In experiments on ZrSiO4 (I41/amd), the formation enthalpy is -2033.4 kJ/mol (zircon). When ZrSiO4 (I41/amd) is calculated with r2SCAN, the E_form is -3.42 eV/atom. When ZrNi4As2 (P42/mnm) is calculated with r2SCAN, the E_form is -0.57 eV/atom. We ran r2SCAN on hexagonal RuIr2 (P63/mmc) and found that its E_form is -0.02 eV/atom. We ran r2SCAN on rhombohedral CaMgSn2O6 (R3) and found that its E_form is -2.36 eV/atom. When Cu2As (P-62m) is calculated with r2SCAN, the E_form is 0.14 eV/atom. When orthorhombic NdIrGe2 (Immm) is calculated with PBEsol, the E_form is -0.83 eV/atom. We ran r2SCAN on Ca3Zr2Nb2N8 (C2) and found that its E_form is -1.52 eV/atom. When rhombohedral Mg2ScSbO6 (R3) is calculated with LDA, the E_form is -2.84 eV/atom. When monoclinic NbWO5Br (P21) is calculated with r2SCAN, the E_form is -2.32 eV/atom. Experimentally, ZrH2 (I4/mmm) has a formation enthalpy of -169 kJ/mol, or -0.5839 eV/atom (single crystal, 298 K). We ran r2SCAN on ε-ZrH2 (I4/mmm) and found that its E_form is -0.63 eV/atom. We ran r2SCAN+rVV10 on orthorhombic Nd3N2SeBr (Pnma) and found that its E_form is -1.85 eV/atom. When Ca2LaYNi8 (R3m) is calculated with r2SCAN, the E_form is -0.23 eV/atom. When orthorhombic La4Ni2CdSn (Pmc21) is calculated with r2SCAN, the E_form is -0.48 eV/atom. When delafossite silver aluminium oxide (R-3m) is calculated with r2SCAN+rVV10, the E_form is -2.23 eV/atom. We ran r2SCAN+D4 on tetragonal CuKrI (P4/nmm) and found that its E_form is -0.13 eV/atom. When cubic Pd3ThSe4 (Pm-3n) is calculated with r2SCAN+rVV10, the E_form is -0.94 eV/atom.